LAK on r2SCAN geometries run on amorphous In-Ga-Zn oxide (In:Ga:Zn = 5:1:6), O atom (bonded to 3 In and 1 Zn at 1.98 to 2.30 Å), defect-free, quenched sample 6 (remark: such values missed their lab check; a learned potential made the glass; the sign means little, as η is near 1) finished: ¹⁷O NMR quadrupolar coupling parameter C_Q = 1.40 MHz
r2SCAN meta-GGA run on amorphous indium zinc oxide with an atomic In:Zn ratio of 2:1, O atom (bonded to 3 In and 1 Zn; 3.51 Å from the defect) at interstitial H (charge -1; as a hydroxyl; nearest metals In at 2.4 Å, In at 2.5 Å, Zn at 2.6 Å, In at 2.7 Å and In at 2.8 Å) (remark: such values missed their lab check; a learned potential made the glass; it may ionize in a larger cell; metals trap two of the electrons, and in HSE06 such forms are almost never as stable as charge +1; includes a lasting rearrangement of the glass) finished: ¹⁷O NMR quadrupolar coupling parameter C_Q = 1.36 MHz, asymmetry parameter η of the electric field gradient tensor = 0.68
HSE06 on r2SCAN geometries run on amorphous indium gallium oxide with an atomic In:Ga ratio of 1:2, O atom (bonded to 4 In; 3.53 Å from the defect) at interstitial H (charge -1; as a hydroxyl; nearest metals Ga at 2.4 Å, Ga at 2.5 Å, Ga at 2.6 Å, Ga at 2.6 Å and In at 2.8 Å) (remark: such values missed their lab check; a learned potential made the glass; metals trap two of the electrons, and in HSE06 such forms are almost never as stable as charge +1; includes a lasting rearrangement of the glass) finished: ¹⁷O NMR quadrupolar coupling parameter C_Q = 3.54 MHz
r2SCAN meta-GGA run on a-In–Ga–Zn–O with cation ratio In:Ga:Zn = 3:2:1, O atom (bonded to 3 In and 1 Zn; 3.17 Å from the defect) at an O vacancy holding one H (charge +1; as H on metal; the missing O was bonded to 2 In and 1 Ga; nearest metals Ga at 1.8 Å, In at 2.2 Å, In at 2.3 Å, In at 3.6 Å and Ga at 3.7 Å) (remark: such values missed their lab check; a learned potential made the glass) finished: ¹⁷O NMR quadrupolar coupling parameter C_Q = -3.43 MHz, asymmetry parameter η of the electric field gradient tensor = 0.75
HSE06 on r2SCAN geometries run on amorphous gallium zinc oxide with an atomic Ga:Zn ratio of 1:2, O atom (bonded to 3 Zn; 2.78 Å from the defect) at interstitial H (charge +1; as a hydroxyl; nearest metals Zn at 2.4 Å, Zn at 2.4 Å, Zn at 2.4 Å, Ga at 2.6 Å and Zn at 2.8 Å) (remark: such values missed their lab check; a learned potential made the glass; includes a lasting rearrangement of the glass) finished: ¹⁷O NMR quadrupolar coupling parameter C_Q = 3.96 MHz
r2SCAN with semicore states run on amorphous indium gallium oxide with an atomic In:Ga ratio of 1:1, O atom (bonded to 2 In and 1 Ga at 1.86 to 2.18 Å), sample 8, generated by quenching, no defect introduced (remark: such values missed their lab check; a learned potential made the glass) finished: ¹⁷O NMR quadrupolar coupling parameter C_Q = 5.41 MHz
r2SCAN meta-GGA run on amorphous indium gallium oxide with an atomic In:Ga ratio of 3:1, O atom (bonded to 1 In and 2 Ga; 3.98 Å from the defect) at interstitial H (charge -1; as H on metal; nearest metals In at 1.8 Å, In at 2.3 Å, Ga at 2.4 Å, Ga at 2.6 Å and Ga at 2.9 Å) (remark: such values missed their lab check; a learned potential made the glass; it may ionize in a larger cell; usually not the lowest form at this charge) finished: ¹⁷O NMR quadrupolar coupling parameter C_Q = 4.07 MHz, asymmetry parameter η of the electric field gradient tensor = 0.73
HSE06 on r2SCAN geometries run on amorphous InGaZnO4 (cooled at 3 K/ps), O atom (bonded to 1 In, 1 Ga and 2 Zn; 2.79 Å from the defect) at an O vacancy holding one H (charge -1; as H on metal; the missing O was bonded to 1 In, 1 Ga and 1 Zn; nearest metals Zn at 1.7 Å, In at 2.0 Å, Ga at 2.6 Å, Ga at 3.4 Å and Ga at 3.6 Å) (remark: such values missed their lab check; a learned potential made the glass; metals trap two of the electrons, and in HSE06 such forms are almost never as stable as charge +1) finished: ¹⁷O NMR quadrupolar coupling parameter C_Q = 1.65 MHz
r2SCAN with semicore states run on amorphous gallium zinc oxide with an atomic Ga:Zn ratio of 1:1, O atom (bonded to 2 Ga and 2 Zn at 1.89 to 2.13 Å), sample 6, generated by quenching, no defect introduced (remark: such values missed their lab check; a learned potential made the glass) finished: ¹⁷O NMR quadrupolar coupling parameter C_Q = 2.61 MHz
HSE06 on r2SCAN geometries run on a-In–Ga–Zn–O with cation ratio In:Ga:Zn = 2:3:1, O atom (bonded to 1 In and 2 Ga; 3.47 Å from the defect) at an O vacancy holding two H (charge 0; as two H on metals; the missing O was bonded to 1 In and 2 Ga; nearest metals Ga at 1.8 Å, In at 2.2 Å, Ga at 2.4 Å, Ga at 3.4 Å and Ga at 3.8 Å) (remark: such values missed their lab check; a learned potential made the glass) finished: ¹⁷O NMR quadrupolar coupling parameter C_Q = 5.14 MHz
LAK on r2SCAN geometries run on a-In–Ga–Zn–O with cation ratio In:Ga:Zn = 2:1:2, O atom (bonded to 2 In, 1 Ga and 1 Zn; 2.69 Å from the defect) at interstitial H (charge -1; as a hydroxyl; nearest metals In at 2.7 Å, Zn at 2.7 Å, Zn at 2.7 Å, Ga at 2.9 Å and Zn at 3.0 Å) (remark: such values missed their lab check; a learned potential made the glass; metals trap two of the electrons, and in HSE06 such forms are almost never as stable as charge +1; includes a lasting rearrangement of the glass) finished: ¹⁷O NMR quadrupolar coupling parameter C_Q = 2.22 MHz
LAK on r2SCAN geometries run on amorphous indium zinc oxide with an atomic In:Zn ratio of 1:2, O atom (bonded to 4 Zn; 3.81 Å from the defect) at interstitial H (charge -1; as a hydroxyl; nearest metals In at 2.4 Å, Zn at 2.5 Å, Zn at 2.5 Å, In at 2.6 Å and Zn at 3.4 Å) (remark: such values missed their lab check; a learned potential made the glass; it may ionize in a larger cell; metals trap two of the electrons, and in HSE06 such forms are almost never as stable as charge +1) finished: ¹⁷O NMR quadrupolar coupling parameter C_Q = -2.50 MHz
r2SCAN meta-GGA run on amorphous gallium zinc oxide with an atomic Ga:Zn ratio of 5:1, O atom (bonded to 2 Ga and 1 Zn; 2.66 Å from the defect) at an O vacancy (charge +2; the missing O was bonded to 3 Ga; nearest metals Ga at 2.2 Å, Ga at 2.5 Å, Ga at 2.6 Å, Ga at 3.1 Å and Zn at 3.1 Å) (remark: such values missed their lab check; a learned potential made the glass) finished: ¹⁷O NMR quadrupolar coupling parameter C_Q = 5.32 MHz, asymmetry parameter η of the electric field gradient tensor = 0.58
r2SCAN with semicore states run on amorphous indium gallium oxide with an atomic In:Ga ratio of 1:5, O atom (bonded to 3 Ga at 1.88 to 1.96 Å), sample 4, generated by quenching, no defect introduced (remark: such values missed their lab check; a learned potential made the glass) finished: ¹⁷O NMR quadrupolar coupling parameter C_Q = 6.79 MHz
LAK on r2SCAN geometries run on amorphous In-Ga-Zn oxide (In:Ga:Zn = 1:3:6), O atom (bonded to 1 Ga and 3 Zn; 2.39 Å from the defect) at an O vacancy holding one H (charge -1; as H on metal; the missing O was bonded to 1 In, 1 Ga and 2 Zn; nearest metals Zn at 1.6 Å, Zn at 1.8 Å, Ga at 2.2 Å, In at 2.3 Å and Zn at 2.6 Å) (remark: such values missed their lab check; a learned potential made the glass; it may ionize in a larger cell; metals trap two of the electrons, and in HSE06 such forms are almost never as stable as charge +1) finished: ¹⁷O NMR quadrupolar coupling parameter C_Q = 1.31 MHz
LAK on r2SCAN geometries run on a-In–Ga–Zn–O with cation ratio In:Ga:Zn = 1:2:1, O atom (neighbours Ga at 1.84 Å (which has 4 O), Ga at 1.85 Å (4 O), Ga at 2.03 Å (5 O); 2.85 Å from the defect) at interstitial H (charge -1; as H on metal; nearest metals Ga at 1.5 Å, Ga at 2.6 Å, Ga at 2.8 Å, Ga at 3.4 Å and Zn at 3.4 Å) (remark: such values missed their lab check; a learned potential made the glass; usually not the lowest form at this charge; includes a lasting rearrangement of the glass) finished: ¹⁷O NMR quadrupolar coupling parameter C_Q = 6.14 MHz, asymmetry parameter η of the electric field gradient tensor = 0.35